{"formula": "orthorhombic Ti3AlB4", "sg": "Pmmm", "xc": "PET-OMAD-S (machine-learned potential)", "bulk modulus [GPa]": 185}
{"formula": "Al4AsTe3", "sg": "I4/mmm", "xc": "LDA", "bulk modulus [GPa]": 67}
{"formula": "orthorhombic NiZnSi", "sg": "Pmmm", "xc": "SevenNet-0 (machine-learned potential)", "bulk modulus [GPa]": 118}
{"formula": "tetragonal InAl2P2Sb", "sg": "I-4m2", "xc": "BEEF-vdW", "bulk modulus [GPa]": 61}
{"formula": "ZrGa2Ge", "sg": "P4/mmm", "xc": "PBEsol", "bulk modulus [GPa]": 105}
{"formula": "LiZnBiF6", "sg": "P3", "xc": "SevenNet-0 (machine-learned potential)", "bulk modulus [GPa]": 29}
{"formula": "trigonal ordered Hg0.25Mg0.75S0.5Te0.5", "sg": "P3m1", "xc": "PBEsol", "bulk modulus [GPa]": 44}
{"formula": "orthorhombic Ta2WTi3", "sg": "Amm2", "xc": "PBEsol", "bulk modulus [GPa]": 163}